BaSrPdAl [R3m], (11-20) surface, 4.4 Å film; HSE06 (remark: doubtful: it includes the strain energy of another functional's geometry); surface energy: 0.51 J/m²
CoV intermetallic [Pm-3m], (110)-oriented surface, 8.1 Å film; MEAM (force field); surface energy: 2.33 J/m²